Calculated properties

DFT (PBEsol) run on SrNiF6(11-20) (R-3m, rhombohedral), 3.6 Å film finished: E_vac − E_CBM = 6.99 eV
HSE12s run on double perovskite La2ZnIrO6(010), 11.5 Å film (remark: doubtful: this k-mesh is coarse for a metal) finished: E_vac − E_CBM = 3.76 eV